Simulation summary

tetragonal Al2TiCd (P4/mmm, #123) by DFT-r2SCAN -> density 5.302 g/cm³, mean distance to the nearest neighbour 2.858 Å, lattice constant a 4.108 Å, lattice constant c 3.976 Å, mean distance from Al to its 12 nearest neighbours 2.874 Å
monoclinic In2AuCuPd6 (C2, #5), 1 + 1 superlattice by DFT-r2SCAN -> density 11.88 g/cm³, mean distance to the nearest neighbour 2.740 Å, lattice constant a 4.722 Å, lattice constant b 14.58 Å, lattice constant c 4.724 Å, β of the conventional cell 104.0 °
TaNi3AlGa (Pmmm), 1 + 1 superlattice by DFT-r2SCAN -> density 10.01 g/cm³, mean distance to the nearest neighbour 2.491 Å, lattice constant a 2.911 Å, lattice constant b 5.583 Å, lattice constant c 9.263 Å, mean distance from Al to its 8 nearest neighbours 2.463 Å
Ta2WTi (P4/mmm) by DFT-r2SCAN -> density 14.31 g/cm³, mean distance to the nearest neighbour 2.796 Å, lattice constant a 3.236 Å, lattice constant c 6.577 Å, mean distance from Ti to its 14 nearest neighbours 3.031 Å
cubic SnTe by DFT-HSE06 -> density 6.359 g/cm³, mean distance to the nearest neighbour 3.180 Å, lattice constant a 6.360 Å, mean distance from Sn to its 6 nearest neighbours 3.180 Å [experiment: density = 6.445 g/cm³ (single crystal, 300 K), a = 6.285 Å (NaCl type (B1))]
orthorhombic W4BC (Pca21, #29), 2 + 2 superlattice by DFT-r2SCAN -> density 16.45 g/cm³, mean distance to the nearest neighbour 2.124 Å, lattice constant a 6.120 Å, lattice constant b 9.459 Å, lattice constant c 5.288 Å, mean distance from C to its 6 nearest neighbours 2.126 Å
TaMoVCrC2 (Pm), 1 + 1 superlattice by DFT-r2SCAN -> density 9.554 g/cm³, mean distance to the nearest neighbour 2.038 Å, lattice constant a 4.638 Å, lattice constant b 2.963 Å, lattice constant c 5.119 Å, β of the conventional cell 93.89 °
monoclinic Zn2SiGeP4 (Pm, #6), 1 + 1 superlattice by DFT-r2SCAN -> density 3.771 g/cm³, mean distance to the nearest neighbour 2.265 Å, lattice constant a 6.587 Å, lattice constant b 3.811 Å, lattice constant c 6.616 Å, β of the conventional cell 109.6 °
rhombohedral MoO2 (R3m, #160) by r2SCAN+rVV10 -> density 6.335 g/cm³, mean distance to the nearest neighbour 2.029 Å, lattice constant a 2.810 Å, lattice constant c 14.71 Å, mean distance from Mo to its 6 nearest neighbours 2.029 Å [experiment: MoO2 (distorted rutile, P21/c): density = 6.47 g/cm³]
hexagonal ScHBr2 (P63/mmc, #194) by r2SCAN+D3(BJ) -> density 4.431 g/cm³, mean distance to the nearest neighbour 2.420 Å, lattice constant a 3.588 Å, lattice constant c 13.83 Å, mean distance from Sc to its 3 nearest neighbours 2.072 Å
MnNi2Pd2Cu3 (P4mm), 1 + 1 superlattice by DFT-PBEsol -> density 9.880 g/cm³, mean distance to the nearest neighbour 2.496 Å, lattice constant a 3.764 Å, lattice constant c 6.830 Å, mean distance from Pd to its 8 nearest neighbours 2.629 Å, mean distance from Ni to its 8 nearest neighbours 2.457 Å
tetragonal Hf2As (I4/mmm, #139) by DFT-r2SCAN -> density 12.61 g/cm³, mean distance to the nearest neighbour 2.746 Å, lattice constant a 3.898 Å, lattice constant c 14.97 Å, mean distance from Hf to its 5 nearest neighbours 2.791 Å